We ran DFT-r2SCAN on neutral antisite titanium on the aluminum sublattice in tetragonal Ti3Fe2Al (space group P4/mmm) (24-atom cell) and found that its mean density of states in a window of roughly ±0.4 eV centred on EF is 0.727 states/eV per atom, its DOS spin polarization near EF is 10.60 %, its total spin moment per cell is 2.688 μ_B and its largest on-site spin moment is 1.295 μ_B.
We ran DFT-r2SCAN on the rhombohedral KNaHg2Br6(11-20) surface (space group R-3) (10.7 Å film) and found that its electron affinity χ is 4.15 eV.
We ran DFT-r2SCAN on neutral antisite rhodium on the tantalum sublattice in tetragonal TaRuRh2 (space group P4/mmm) (32-atom cell) and found that its average outward movement of the atoms coordinating the defect site is -0.026 Å and its largest host-atom relaxation distance is 0.031 Å.
We ran r2SCAN+SOC on a tantalum-on-molybdenum substitution in A15 Mo3Si (space group Pm-3n) (1 in 24) (remark: doubtful: it includes the strain energy of another functional's geometry) and found that its substitution energy E_sub is -0.31 eV.
When a neutral Nb-on-Ge antisite in Nb3Ge2 (space group P4/mbm) (30-atom cell, Ge-rich) is calculated with DFT-PBEsol, the formation energy is 3.71 eV.
When the (101) surface of CaY4Rh5 (space group P4/mmm) (10.0 Å film) is calculated with DFT-HSE06, the calculated energy band gap is 0.00 eV.
We ran DFT-PBEsol on a cadmium-on-yttrium substitution in tetragonal Y2BiO2 (space group I4/mmm) (25% Cd) and found that its mean density of states in a window of roughly ±0.4 eV centred on EF is 0.232 states/eV per atom.
When the trigonal BaMgZn2Ga2(11-20) surface (space group P-3m1) (6.6 Å film) is calculated with SevenNet-0 (machine-learned potential), the E_surf is 0.54 J/m².
We ran DFT-r2SCAN on neutral antisite germanium on the antimony sublattice in rhombohedral Au2GeSb (space group R-3m) (28-atom cell, from the pure elements) and found that its formation energy is 0.42 eV.
When tetragonal LaNiSiN (space group P4/nmm) is calculated with DFT-PBEsol, the mean atomic volume is 14.9 Å³/atom.
When the monoclinic Sc4GeO8(100) surface (space group C2/m) (5.0 Å film) is calculated with vdW-DF3-opt2 (remark: doubtful: it includes the strain energy of another functional's geometry), the E_surf is 1.24 J/m².
When a neutral vanadium-site vacancy (site 4 of 5) in triclinic V5O12 (space group P1) (34-atom cell, O-rich) is calculated with r2SCAN+rVV10 (remark: doubtful: it includes the strain energy of another functional's geometry), the formation energy is 3.36 eV.
When a sheet of TaSe2 (space group Cmce) (1 layer) is calculated with rVV10, the nearest-neighbor distance averaged over all atoms is 2.635 Å, the z_max − z_min of the atomic positions is 3.383 Å and the unit-cell parameter a is 3.498 Å.
We ran DFT-HSE06 on the tetragonal Zr6PtPd(100) surface (space group I4/mmm) (4.7 Å film) (remark: doubtful: it includes the strain energy of another functional's geometry) and found that its E_surf is 1.55 J/m².
We ran r2SCAN+D4 on a neutral zinc-site vacancy in rhombohedral Zn2In3AlO8 (space group R-3m) (28-atom cell) and found that its total spin moment per cell is 2 μ_B and its largest on-site spin moment is 0.570 μ_B.
When the monoclinic CsSnF2Br(010) surface (space group Cm) (10.7 Å film) is calculated with HSE12s, the calculated energy band gap is 4.04 eV.
When a (11-20) surface slab of Hf4InC2Sb (about 8 Å thick (on the ordered crystal's own axes)) is calculated with DFT-HSE06, the calculated energy band gap is 0.00 eV.
When the hexagonal ScNb2B6(10-10) surface (space group P6/mmm) (4.6 Å film) is calculated with r2SCAN+D3(BJ), the mean density of states in a window of roughly ±0.2 eV centred on EF is 0.444 states/eV per atom.
We ran r2SCAN+SOC on the orthorhombic Pd2In(010) surface (space group Pnma) (10.4 Å film) and found that its E_vac − EF is 4.53 eV.
We ran MACE-MPA-0 (machine-learned potential) on Mo substituting for Nb (14-fold site) in Ta4Nb3V (space group P4/mmm) (1 in 12) and found that its substitution energy E_sub is -0.34 eV.
We ran DFT-PBEsol on a rhodium-on-cobalt substitution (site 1 of 3) in monoclinic TiRu2IrCo4 (space group C2/m) (1 in 16) and found that its unit-cell parameter a is 8.849 Å, its lattice constant b is 5.163 Å, its lattice constant c is 5.123 Å, its average bond length at the dopant site (12 nearest neighbors) is 2.609 Å and its per-atom volume change ΔV/V0 is 0.976 %.
We ran r2SCAN+rVV10 on the rhombohedral ScCu4P2(11-20) surface (space group R-3m) (7.8 Å film) and found that its E_vac − EF is 4.27 eV.
We ran DFT-PBEsol on a neutral oxygen interstitial defect in tetragonal YPd9In2 (space group P4/mmm) (24-atom cell, from the pure elements) and found that its formation energy is -0.58 eV.
We ran DFT-PBEsol on tetragonal Ga2SnBi2 (space group I4/mmm) and found that its mean atomic volume is 25.5 Å³/atom.